formula & symmetry & case & method & remark & CBM depth below vacuum [eV] & experiment \\
\hline
Cd$_3$Zn$_2$S$_5$(100) slab & C2, #5 & t$_{film}$ = 13.4 Å & HSE06 hybrid DFT & - & 4.58 & - \\
KAuCl2 & C2/m, no. 12 & (100) face, 16.3 Å film & GGA-PBEsol & - & 2.81 & - \\
BeGeAs2 & I-42d & (110) surface, 11.4 Å film & r2SCAN meta-GGA & - & 4.71 & - \\
Cs2LiFeCl6 & Fm-3m & (110) surface, 14.1 Å film & r2SCAN meta-GGA & not the ground state & 5.65 & - \\
C$_2$N$_2$H$_5$Cl & Cmc2$_1$, #36 & two-dimensional structure, 1-layer & HSE06+D3 & doubtful & 1.82 & - \\
InGa5Te3Se3 & Cm & sheet, 2 layers & vdW-DF-cx & doubtful & 3.82 & - \\
W2S3Te & P2/m & sheet, 1 layer & rev-vdW-DF2 & doubtful & 3.32 & - \\
W$_3$Mo$_2$S$_7$Se$_3$ & Cm, #8 & two-dimensional structure, 1-layer & optB88-vdW & doubtful & 3.81 & - \\
Ga2PBi & I-42d & (110) surface, 10.4 Å film & HSE06 hybrid DFT & - & 3.83 & - \\
InAlCl$_6$ & C2, #5 & two-dimensional structure, 3 monolayers & PBEsol+D3 & - & 3.89 & - \\
InGaAl3Sb5 (indium gallium aluminum antimonide) & #44 & (010) face, 6.6 Å film & mBEEF & - & 4.86 & - \\
UCrO$_4$(001) slab & P2$_1$/c, #14 & t$_{film}$ = 10.7 Å & PBEsol+U & - & 3.18 & - \\
zinc-blende AlAs & F-43m & (110) surface, 10.0 Å film & r2SCAN meta-GGA & - & 4.45 & AlAs (F-43m): electron affinity = 3.5 eV (approximate value) \\
Mg$_3$Se$_2$Te(010) slab & Cc, #9 & t$_{film}$ = 13.0 Å & r2SCAN meta-GGA & - & 3.19 & - \\
MgHgS$_2$(11$\bar{2}$0) slab & R$\bar{3}$m, #166 & t$_{film}$ = 7.9 Å & HSE06 hybrid DFT & - & 3.55 & - \\
CaHfN2 & R-3m & (11-20) surface, 11.4 Å film & r2SCAN meta-GGA & - & 2.16 & - \\